Simulation summary

| compound | case | functional | remark | result |
|---|---|---|---|---|
| an isolated pair of neutral Ne and Sb atoms | lowest electronic state found, relative to the separate atoms | scalar-relativistic Hartree-Fock | not checked against measurements | two-body interaction energy at 0.2 Å separation 9270.4 eV; two-body interaction energy at 0.25 Å separation 5708.1 eV; two-body interaction energy at 0.3 Å separation 3770.5 eV; two-body interaction energy at 0.35 Å separation 2633.5 eV; two-body interaction energy at 0.4 Å separation 1890.2 eV; two-body interaction energy at 0.45 Å separation 1369.1 eV |
| isolated neutral Ne–Hf atom pair | lowest-energy state found, with respect to the isolated atoms | scalar-relativistic CCSD(T) | not checked against measurements | two-body interaction energy at 0.6 Å separation 569.1 eV; two-body interaction energy at 0.7 Å separation 321.7 eV |
| isolated neutral Cr–Au atom pair | lowest-energy state found, with respect to the isolated atoms | scalar-relativistic PBE0 | not checked against measurements | two-body interaction energy at 2.2 Å separation -1.496 eV |
| an isolated pair of neutral H and F atoms | lowest electronic state found, relative to the separate atoms | scalar-relativistic r²SCAN | not checked against measurements | two-body interaction energy at 0.6 Å separation 1.643 eV; two-body interaction energy at 0.7 Å separation -3.357 eV; two-body interaction energy at 0.8 Å separation -5.390 eV |
| isolated neutral Ga–Ge atom pair | lowest-energy state found, with respect to the isolated atoms | scalar-relativistic MP2 | not checked against measurements | two-body interaction energy at 1.3 Å separation 24.69 eV; two-body interaction energy at 1.4 Å separation 15.54 eV; two-body interaction energy at 1.5 Å separation 9.302 eV; two-body interaction energy at 1.6 Å separation 5.273 eV; two-body interaction energy at 1.8 Å separation 0.896 eV; two-body interaction energy at 2 Å separation -1.160 eV |
| an isolated pair of neutral In and Tl atoms | lowest electronic state found, relative to the separate atoms | scalar-relativistic CCSD(T) | not checked against measurements; lacks spin-orbit coupling, which matters here | two-body interaction energy at 2 Å separation 3.962 eV; two-body interaction energy at 2.2 Å separation 0.989 eV; two-body interaction energy at 2.4 Å separation -0.305 eV; two-body interaction energy at 2.6 Å separation -0.810 eV |
| an isolated pair of neutral Co and Ru atoms | lowest electronic state found, relative to the separate atoms | scalar-relativistic MP2 | not checked against measurements; far from CCSD(T), as second order isn't enough | two-body interaction energy at 1.2 Å separation 31.82 eV; two-body interaction energy at 1.3 Å separation 15.45 eV; two-body interaction energy at 1.5 Å separation -0.163 eV |
| isolated neutral Co–Cs atom pair | lowest-energy state found, with respect to the isolated atoms | scalar-relativistic Hartree-Fock | not checked against measurements | two-body interaction energy at 0.3 Å separation 9064.2 eV; two-body interaction energy at 0.35 Å separation 6100.0 eV; two-body interaction energy at 0.4 Å separation 4283.9 eV; two-body interaction energy at 0.45 Å separation 3047.6 eV; two-body interaction energy at 0.5 Å separation 2172.9 eV; two-body interaction energy at 0.6 Å separation 1180.8 eV |
| isolated neutral Cl–V atom pair | lowest-energy state found, with respect to the isolated atoms | scalar-relativistic Hartree-Fock | not checked against measurements | two-body interaction energy at 1.1 Å separation 50.25 eV; two-body interaction energy at 1.2 Å separation 34.72 eV; two-body interaction energy at 1.3 Å separation 23.06 eV; two-body interaction energy at 1.4 Å separation 15.02 eV; two-body interaction energy at 1.5 Å separation 9.236 eV; two-body interaction energy at 1.6 Å separation 5.008 eV |
| isolated neutral Li–V atom pair | lowest-energy state found, with respect to the isolated atoms | scalar-relativistic ωB97M-V | not checked against measurements | two-body interaction energy at 0.3 Å separation 694.4 eV; two-body interaction energy at 0.35 Å separation 475.4 eV; two-body interaction energy at 0.4 Å separation 336.0 eV; two-body interaction energy at 0.45 Å separation 244.9 eV; two-body interaction energy at 0.5 Å separation 183.7 eV; two-body interaction energy at 0.6 Å separation 110.4 eV |
| isolated neutral C–Lu atom pair | lowest-energy state found, with respect to the isolated atoms | scalar-relativistic ωB97M-V | not checked against measurements | two-body interaction energy at 0.5 Å separation 648.5 eV; two-body interaction energy at 0.6 Å separation 361.2 eV; two-body interaction energy at 0.7 Å separation 207.3 eV; two-body interaction energy at 0.8 Å separation 119.1 eV; two-body interaction energy at 0.9 Å separation 68.30 eV; two-body interaction energy at 1 Å separation 39.21 eV |
| isolated neutral Cr–Hf atom pair | lowest-energy state found, with respect to the isolated atoms | scalar-relativistic PBE0 | not checked against measurements | two-body interaction energy at 0.7 Å separation 638.6 eV; two-body interaction energy at 0.8 Å separation 358.1 eV; two-body interaction energy at 0.9 Å separation 205.0 eV |
| isolated neutral As–Sn atom pair | lowest-energy state found, with respect to the isolated atoms | scalar-relativistic PBE0 | not checked against measurements | two-body interaction energy at 1.3 Å separation 47.31 eV; two-body interaction energy at 1.4 Å separation 30.34 eV; two-body interaction energy at 1.5 Å separation 19.04 eV; two-body interaction energy at 1.6 Å separation 11.40 eV; two-body interaction energy at 1.8 Å separation 2.783 eV; two-body interaction energy at 2 Å separation -0.898 eV |
| isolated neutral H–I atom pair | lowest-energy state found, with respect to the isolated atoms | scalar-relativistic r²SCAN | not checked against measurements | two-body interaction energy at 0.05 Å separation 9857.7 eV; two-body interaction energy at 0.07 Å separation 6150.3 eV; two-body interaction energy at 0.1 Å separation 3567.5 eV; two-body interaction energy at 0.125 Å separation 2468.6 eV; two-body interaction energy at 0.15 Å separation 1804.8 eV; two-body interaction energy at 0.2 Å separation 1079.6 eV |
| isolated neutral Ir–Au atom pair | lowest-energy state found, with respect to the isolated atoms | scalar-relativistic LDA | not checked against measurements; lacks spin-orbit coupling, which matters here | two-body interaction energy at 1.2 Å separation 126.9 eV; two-body interaction energy at 1.3 Å separation 79.67 eV; two-body interaction energy at 1.4 Å separation 49.29 eV; two-body interaction energy at 1.5 Å separation 29.79 eV; two-body interaction energy at 1.6 Å separation 17.31 eV; two-body interaction energy at 1.8 Å separation 4.262 eV |
| isolated neutral Ag–Cs atom pair | lowest-energy state found, with respect to the isolated atoms | scalar-relativistic r²SCAN | not checked against measurements | two-body interaction energy at 2.4 Å separation -0.351 eV; two-body interaction energy at 2.6 Å separation -1.053 eV |